Si, vacancy–O defect pair (v_Si–O_i), charge -1, spin 1/2, about C2v symmetry, nucleus: Si with 4 Si at 2.36 to 2.38 Å, 2.38 Å from the atom with the most spin, mean of 2 alike by DD-PBE0 on HSE06 geometries (remark: rough, as it's sensitive to the k-mesh; the isotropic part lacks core polarization) -> ²⁹Si isotropic hyperfine coupling constant -22.8 MHz, ²⁹Si anisotropic HFCC A_aniso (A∥ = A_iso + 2A_aniso) -4.24 MHz